Calculated properties

compound; system; theory; remark; Ga 1s BE shift (initial state only) vs. mean Ga BE of the defect-free film [eV]; change in the atom's initial-state Ga 1s binding energy on introducing the defect [eV]
amorphous InGaZnO4 of low density (5.24 g/cm³); "Ga atom (bonded to 4 O; 3.63 Å from the defect) at interstitial H (charge -1; as a hydroxyl; nearest metals In at 2.5 Å, In at 2.7 Å, Zn at 2.8 Å, In at 2.8 Å and In at 3.1 Å)"; r2SCAN; "not checked against measurements; a learned potential made the glass; metals trap two of the electrons, and in HSE06 such forms are almost never as stable as charge +1; includes a lasting rearrangement of the glass; without the cell's charged background, about 0.2 eV higher per unit of positive charge; with the core hole its sign may differ"; -0.16; -0.40